Q: What does r2SCAN+rVV10 give for non-polar orthorhombic (Pbcn) Hf0.5Zr0.5O2 with Y on 6.25% of the cation sites and Ta on 6.25% of the cation sites (clamped to the polar phase's (001) plane at 0% biaxial strain, in its own lowest orientation, one quasi-random Hf14Zr14Y2Ta2O64 cell)?
A: The mean Bader charge of Y is 2.27 e, the mean Bader charge of Hf is 2.74 e, the mean Bader charge of Zr is 2.71 e, the mean Bader charge of Ta is 3.05 e and the mean Bader charge of O is -1.36 e.